Computed values

Ba₈CuSi₁₆ (space group Pm, #6) was studied in DFT-r2SCAN, where its number of electrons in occupied 5p states per Ba atom equals 6.0, its barycentre of the filled part of the Ba 5p band referenced to the Fermi energy equals -14.36 eV, its number of electrons in occupied 3d states per Cu atom equals 9.8, its barycentre of the filled part of the Cu 3d band referenced to the Fermi energy equals -4.20 eV, its number of electrons in occupied 3p states per Si atom equals 3.1 and its barycentre of the filled part of the Si 3p band referenced to the Fermi energy equals -3.29 eV. Within r2SCAN+rVV10, 2H-CrSe₂ is found to have a ΔE to next VB (same spin) of 0.00 eV.